DFT results

## Mg₂HfSiAs₄ in #82
AM05 results
remark: doubtful: it includes the strain energy of another functional's geometry
E_f: -0.3 eV/atom